Computed values

With DFT (PBEsol), we obtain for ordered Ba0.25Sr0.75O2 [Fmmm, orthorhombic] (remark: doubtful) a hole eff. mass (directional harmonic avg.) of 1.661 m0.

Calculations on the TiRhZn(11-20) surface [P-3m1, trigonal] (film thickness 8.7 Å) with HSE06 hybrid DFT yield a vacuum work function of 4.17 eV.

With DFT (PBEsol), we obtain for the SrMnNiGe2(100) surface [I-4m2, tetragonal] (film thickness 6.2 Å) a vacuum work function of 3.67 eV.

Calculations on a neutral Se-site vacancy (site 3 of 3) in Ga2Se3 (gallium(III) selenide) [C2/m, monoclinic] (gallium-rich, 30 atoms/cell) with rVV10 yield a defect formation enthalpy ΔH_f of 0.19 eV.

With r2SCAN meta-GGA, we obtain for the tetragonal perovskite SrNbO3(100) surface [I4/mcm, tetragonal] (film thickness 5.7 Å) a vacuum work function of 2.79 eV.

Calculations on ZrTiSe2Te2 [P2/m] with r2SCAN+D3(BJ) yield a V/N of 26.6 Å3/atom.

With r2SCAN meta-GGA, we obtain for the (10-10) surface of TaAu5 [P-62m] (4.3 Å film) a DOS within ~0.2 eV of E_F of 1.039 states/eV per atom.

With PET-MAD-S 1.6+D3(BJ) (machine-learned potential), we obtain for ordered Ga0.375Al0.625Sb [R3m, rhombohedral] an elastic constant C44 of 23.54 GPa, a Poisson's ratio ν_H in the Hill approximation of 0.280 and a Vickers hardness (empirical model) of 4.057 GPa.